crystal, space group, system, functional, "net atomic charge of Ni from Bader analysis, lowest-energy state [e]", μ(Ni) in the lowest-energy state [μ_B], relaxation volume in the lowest-energy state [Å3], shortest Ni–W interatomic distance in the most stable configuration [Å]
W, Pm-3n, Ni migration by the interstitial mechanism, r2SCAN, -0.90, 0, 14.9, 2.20